Crystal & Space group & System & Functional & Remark & Result \\
\hline
HI* on Si-terminated tetragonal MoSi2(112) with I* preadsorbed at 5.6 nm⁻² & - & periodic surface cell of 1.24 square nanometres & RPBE//rev-vdW-DF2 & the same calculation in rev-vdW-DF2 missed its lab check on clean surfaces; the surface itself rearranges; the search may have missed a lower arrangement of the layer & E_ads (negative if bound) 0.09 eV \\
product complex of the gas-phase ligand exchange Ni(Me-amd)2 + SiH2Cl2 → Ni(Me-amd)Cl + SiH2ClN(C(CH3)(NCH3))(CH3) & - & singlet; Me-amd: N,N'-dimethylacetamidinate & PW6B95-D3(BJ)//ωB97X-D3(BJ) & not checked against measurements; spin-contaminated & relative enthalpy at 298 K (vs. separated reactants) -96.3 kJ mol⁻¹ \\
F/InP(110) with 20.4 F atoms nm⁻² adsorbed on the originally clean surface & - & in-plane supercell area: 1.47 nm2 & r²SCAN+rVV10 & a rebuilt layer, which a real surface needn't reach; this method missed its lab check on level shifts & E_vac(modified) − E_vac(unmodified), each relative to the potential deep in the slab 1.01 eV \\
a-InGaZnO (In:Ga:Zn = 1:2:1) & - & O atom (bonded to 1 In and 3 Zn at 1.92 to 2.18 Å), sample 7, generated by quenching, no defect introduced & r²SCAN with semicore states & such values missed their lab check; a learned potential made the glass & ¹⁷O QCC (C_Q) -2.51 MHz \\
near-interface H interstitial in the m-ZrO2(001)/a-SiO2 stack & - & 0.1 Å into the amorphous SiO2 from interface 1, bonded to 1 O at charge +1, bonded to 1 Si + 1 Zr at charge -1, Fermi level at the VBM of monoclinic ZrO2, against H2 molecules & HISS & one site in one model; not checked against measurements & defect formation energy E_f for q = +1 -4.39 eV; defect formation energy E_f for q = -1 5.99 eV \\
a single Mn adatom on Nb(100) & - & - & DFT-PBEsol & the same calculation in r2SCAN+rVV10 missed its lab check on barriers; functionals disagree on its spin & lowest hopping diffusion barrier 1.115 eV; E_exch, barrier for swapping with a top-layer atom 1.600 eV \\
corundum (Al2O3) & - & C incorporated on the Al sublattice next to Ca incorporated on the Al sublattice (CAl–CaAl), charge -3, spin 1/2, about C1 symmetry, nucleus: O with 3 Al at 1.75 to 1.83 Å, 2.4 Å from the atom with the most spin & DFT-HSE06 & - & atomic p spin population ρ_p (PAW sphere) 0.046 electrons \\
the reaction SiClI2* → SiClI* + I* on Si-terminated C49-TiSi2(021) (axes a < c < b) & - & - & rev-vdW-DF2 & the surface itself rearranges; further bonds break past the saddle & transition-state imaginary-mode wavenumber with immobile slab atoms, sign dropped 20 1/cm; Bader charge on the adsorbate in the transition state (net) -0.80 e \\
gaseous Ru(C5H4Me)2 & - & from the P21/c structure with 4 formula units per primitive unit cell, hypothetical, modelled on the Fe analogue's crystal packing & rev-vdW-DF2 & - & lowest vibrational frequency in the harmonic approximation 25 1/cm \\
NiAl & Pm-3m & Cr incorporated on the Al sublattice (CrAl) & DFT-r2SCAN & - & partial charge on chromium from Bader analysis 0.67 e; μ(Cr) 3.08 Bohr magnetons; trace of the relaxation volume tensor 1.5 Å^3; shortest Cr-Ni interatomic distance 2.53 Å; shortest Cr-Al interatomic distance 2.83 Å \\
TiAl3 & I4/mmm & Sc on Al's site, the lowest of the inequivalent sites, rich limits set by the pure elements or spontaneous vacancies, ignoring other compounds & optB86b-vdW on r²SCAN geometries & not checked against measurements & Sc impurity formation energy in the Ti-rich limit, referenced to bulk Sc -0.09 eV; Sc impurity formation energy in the Al-rich limit, referenced to bulk Sc 0.45 eV \\
a-InGaZnO (In:Ga:Zn = 1:1:2) & - & Zn atom (neighbours O at 1.98, 2.00, 2.02 and 2.02 Å; nearest metal Zn at 2.91 Å), sample 8, generated by quenching, no defect introduced & r²SCAN ΔSCF & not checked against measurements; a learned potential made the glass & Zn 2p BE shift vs. mean Zn BE of the defect-free film 0.39 eV \\
gaseous SiCl(SH) & - & name: chloro(sulfanyl)silicon & binary-encounter-Bethe (BEB) theory on G0W0 levels//ωB97X-D3(BJ) & not checked against measurements & total electron-impact ionization cross section at 70 eV 11.2 Å²; total electron-impact ionization cross section at 100 eV 10.4 Å²; total electron-impact ionization cross section at 200 eV 7.69 Å²; total electron-impact ionization cross section at 500 eV 4.27 Å²; total electron-impact ionization cross section at 1000 eV 2.53 Å² \\
adsorbate-free Pt(111) surface & - & ordered monolayer of the carboxylic acid C11H5F17O2 (R-COOH → RCOO* + ½ H2, R = 1H,1H,2H,2H-perfluorodecyl), 3.75 × 10¹⁴ molecules/cm², 1 per cell & rev-vdW-DF2 & this kind of calculation missed its lab check & height of the monolayer's topmost atom above that of the uncoated surface, excluding hydrogen atoms 15.2 Å \\
amorphous In-Ga-O with In:Ga = 2:1 & - & O atom (bonded to 1 In and 2 Ga at 1.83 to 2.15 Å), sample 5, generated by quenching, no defect introduced & r²SCAN with semicore states & such values missed their lab check; a learned potential made the glass; the sign means little, as η is near 1 & ¹⁷O QCC (C_Q) -4.19 MHz \\
InN(0001) with co-adsorbed H on surrounding sites & - & reaction H2O(g) + CH3* → OH* + CH4(g) (exchange with a surface group; the molecule's H atom bonds to the surface group's C atom, and the rest of the molecule stays on the surface) at a surface In atom, 0.75 ML H coverage, H on an adjacent In, 1.30 nm² surface cell & RPBE//r²SCAN+rVV10 & not checked against measurements & ΔE‡ (from the adsorbed state) 0.80 eV; energy of the transition state above the separated reactants 0.31 eV; reverse activation energy from the adsorbed products 0.69 eV \\